{"compound": "InGaZnO4 with an amorphous structure", "system": "O atom (bonded to 2 In and 1 Ga; 3.58 Å from the defect) at an O vacancy holding one H (charge -1; as H on metal; the missing O was bonded to 2 Ga and 1 Zn; nearest metals In at 2.0 Å, In at 2.1 Å, In at 2.4 Å, Ga at 2.8 Å and Ga at 3.5 Å)", "method": "DFT (r2SCAN)", "remark": "not checked against measurements; a learned potential made the glass; it may ionize in a larger cell; metals trap two of the electrons, and in HSE06 such forms are almost never as stable as charge +1; without the cell's charged background, about 0.2 eV higher per unit of positive charge; with the core hole its sign may differ", "initial-state O 1s binding-energy shift (relative to its element's mean in the defect-free film) [eV]": -0.53, "initial-state O 1s binding-energy shift (relative to the same atom without the defect) [eV]": -0.34}